Computed values

rev-vdW-DF2 run on Si(111):H with one H on every atop site, band of the C-H stretch of CH2 bonded to C and N (the lower in wavenumber of 2 such; 3 modes per cell) at the reacting site after the step Si-H* + Hf(NEtMe)4 → Si-Hf(NEtMe)3* + HNEtMe, cell area 1.2 nm² (remark: the product may have lower forms) finished: harmonic wavenumber (intensity-weighted mean) = 2863 cm-1
rev-vdW-DF2 run on amorphous SiO2 with 4.1 OH/nm², band of the bend of OH bonded to Si (the higher in wavenumber of 2 such; one mode per cell) at the reacting site after the step O-SiHCl2* + H2O → O-SiHCl(OH)* + HCl (earlier: SiHCl3 binds at O-H and loses Cl as HCl), cell area 1.5 nm² (remark: such values missed their lab check in r2SCAN+rVV10; one small patch, and a learned potential made the glass; the product may have lower forms) finished: harmonic wavenumber = 1231 cm-1